Calculated properties

formula	symmetry	system	functional	remark	result
polar orthorhombic (Pca21) ZrO2 with N on 3.12% of the anion sites and compensating vacancies on 1.56% of the O sites	-	unstrained Zr32O61N2 supercell	PBEsol	not checked against measurements	average ion-clamped dielectric constant ε∞ 5.61
H2O/2OH defect from one additional water molecule in amorphous In-Ga-Zn-O (cation composition 2:1:1)	-	-	r2SCAN	a learned potential made the glass; not checked against measurements, and a related check on crystals missed	standard deviation over sites beside voids of the energy as two hydroxyls less that as the whole molecule 0.31 eV
a-In2O3	-	O atom (neighbours In at 2.05 Å (which has 4 O), In at 2.12 Å (6 O), In at 2.20 Å (5 O); 2.12 Å from the defect) at an O vacancy (charge +2; the missing O was bonded to 4 In; nearest metals In at 2.2 Å, In at 2.5 Å, In at 2.9 Å, In at 3.0 Å and In at 3.6 Å)	r²SCAN ΔSCF	not checked against measurements; a learned potential made the glass; without the cell's charged background, about 0.2 eV higher per unit of positive charge	XPS chemical shift ΔEb of the O 1s level relative to its mean in the defect-free film 0.56 eV
bare Ru(0001)	-	HfCl4 adsorbed on a full inhibitor layer of aniline (bound by aniline → C6H6N* + ½ H2; 1.9 per nm²), 1.57 nm² cell	transition-state theory on rev-vdW-DF2//r²SCAN+rVV10	not checked against measurements; with estimated vibrations	Ea(molecular desorption, 250 °C) in the Arrhenius rate law 2.75 eV; log10 of the first-order rate constant for molecular desorption in s⁻¹ at 150 °C -15.2; log10 of the first-order rate constant for molecular desorption in s⁻¹ at 250 °C -8.9; log10 of the first-order rate constant for molecular desorption in s⁻¹ at 350 °C -4.7
pristine Mo(110)	-	surface Mo atom (bonded to H and 10 Mo; level with the adsorbate-free surface's top heavy atom; one of 3 alike) beside the adsorbed product of the step NH2* → NH* + H* (earlier: NH2 is adsorbed alone), adsorbed at a surface density of 0.89 × 10¹⁴ per cm²	r²SCAN+rVV10	the product may have lower forms	r(Mo-H) 2.04 Å; shortest Mo-Mo bond distance 2.67 Å; longest Mo–Mo bond 3.14 Å
the gas-phase dissociative electron attachment e⁻ + IF2 → IF + F⁻	-	-	CCSD(T)//ωB97X-D3(BJ)	not checked against measurements	thermochemical threshold Eth(0 K) -1.31 eV
gaseous Fe(CO)3(CNMe)⁺	-	doublet, cation of: tricarbonyl(methyl isocyanide)iron	ωB97X-D3(BJ)	a ground state's spin is unsure	q_Hirshfeld(Fe) 0.16 e; least positive net Hirshfeld charge on one coordinated CO 0.15 e; most positive stockholder (Hirshfeld) charge on a single carbon monoxide ligand 0.17 e; Hirshfeld charge on the methyl isocyanide ligand 0.35 e; unpaired spin population on iron from Hirshfeld analysis 1.08; minimum Hirshfeld spin population of an individual coordinated CO -0.03
clean TiN(100)	-	reaction Ru(EtCp)2 → C14H17Ru* + H* (by C-H scission, on the surface's metal atoms; Ru(EtCp)2 = bis(ethylcyclopentadienyl)ruthenium) at a full inhibitor layer of 1,3-dimethylimidazol-2-ylidene (bound by IMe → C5H7N2* + ½ H2; 3.4 per nm²), 1.78 nm² supercell, gas pressure 10 Pa	transition-state theory on r²SCAN+rVV10	not checked against measurements; its electronic state is in doubt; with estimated vibrations	activation energy for reaction out of the adsorbed state from the Arrhenius equation at 250 °C 1.89 eV; log10(A / s⁻¹) for the reaction from the adsorbed state at 250 °C 13.5; log k (base 10, k in s⁻¹) for the surface reaction from the adsorbed state at 250 °C -4.7
D023 InPd3	-	r2SCAN-relaxed structure	r²SCAN + SOC	-	mean Fermi velocity vF 6.28 ×10⁵ m/s
HfNi2Sb	P63/mmc, #194	r2SCAN-relaxed structure	HSE06	-	mean Fermi velocity vF 5.06 ×10⁵ m/s
gaseous Ga2(hmds)2(C7H17N2)2H2 (C7H17N2 has SMILES CN(C)CC(C)(C)C[NH-])	-	from the crystal with space group P21/c, 2 formula units per primitive cell	rev-vdW-DF2	-	dipole moment magnitude 0.00 D; average Ga–N bond length 1.980 Å
surface-bound Ta(CH3)3 on silicon-terminated TaSi2(10-12)	-	-	rev-vdW-DF2	this method missed its lab check; the surface itself rearranges	reaction energy of formation from solid tantalum, gaseous CH4 and gaseous H2 1.55 eV
fluorine incorporated in place of oxygen in an amorphous InGaZnO4 network quenched at 270 kelvin per picosecond	-	O site originally coordinated by Zn (1.93 Å) and two In (2.06 and 2.13 Å)	HSE06 (relaxed in HSE06)	a learned potential made the glass; not checked against measurements; one site in one model	(+/-) thermodynamic transition level below the conduction band edge -1.04 eV
aqueous cleavage of the Ge-O bond of Ge(GeH3)3-OH (a cluster model of germanium) by F⁻	-	explicit solvation by 3 further H2O, 1 mol dm⁻³ etchant, by an associative mechanism	ωB97M-V/C-PCM//B3LYP-D4	this method missed its lab check; no saddle was found, so a constrained structure stands in for it	ΔG_TS1 relative to the sum of the isolated reactants (Ge–F bond making, T = 25 °C) 72.2 kJ mol⁻¹
amorphous In-Ga-Zn oxide (In:Ga:Zn = 5:1:3)	-	In atom (neighbours O at 2.11, 2.14, 2.21, 2.25 and 2.27 Å; H at 2.00 Å; nearest metal Ga at 3.19 Å; 2.0 Å from the defect) at interstitial H (charge -1; as H on metal; nearest metals In at 2.0 Å, In at 2.1 Å, In at 2.3 Å, Zn at 2.8 Å and Ga at 3.4 Å)	r2SCAN	not checked against measurements; a learned potential made the glass; usually not the lowest form at this charge; without the cell's charged background, about 0.2 eV higher per unit of positive charge; with the core hole its sign may differ	In 1s binding energy shift in the initial-state approximation, relative to the In mean in the pristine film 0.17 eV; ΔEB(In 1s, initial state) with respect to the same site in the defect-free cell 0.39 eV
dried amorphous SiO2, with strained, exposed Si and 1.4 free OH per nm²	-	surface O atom (bonded to Si, and to Hf of the adsorbate; 0.1 Å above the adsorbate-free surface's top heavy atom) beside reacted HfCp2Me2 (split into C11H13Hf (on O) and CH3 (on Si)), coverage 0.69 per nm²	r²SCAN ΔSCF on r²SCAN+rVV10 geometries	its lab check passed, but had no case like this; one small patch, and a learned potential made the glass; the surface is metastable, as it has a lower form; other products may be lower	BE(O 1s) relative to E_vac of the surface prior to adsorption (single-line experimental calibration) 536.37 eV; O 1s BE shift from the substrate signal -1.80 eV; initial-state term of ΔEB(O 1s) relative to the substrate line -1.07 eV; O 1s XPS shift due to final-state effects, measured from the substrate's own peak -0.73 eV